Calculated properties

vdW-DF2 gives bis(bis(trimethylsilyl)amido)germanium adsorbed on bare Cu(111) (coverage 0.67 per nm², intact) a shortest bond from adsorbate Ge to surface Cu of 2.57 Å.